Computed values

At the DFT-r2SCAN level, N trapped at a vacancy of P in MoP (P-6m2) (N next to 6 Mo) shows a N LVM energy (lowest of 3 modes, fixed host) of 22 meV, an intermediate ħω of the three localized N modes in a rigid host lattice of 46 meV and a vibrational quantum hν of N in a rigid host (stiffest of three modes) of 46 meV.
At the DFT-r2SCAN level, N bound to a monovacancy in Re (P6_3/mmc) (N next to 5 Re) shows a N LVM energy (lowest of 3 modes, fixed host) of 51 meV, an intermediate ħω of the three localized N modes in a rigid host lattice of 80 meV and a vibrational quantum hν of N in a rigid host (stiffest of three modes) of 82 meV.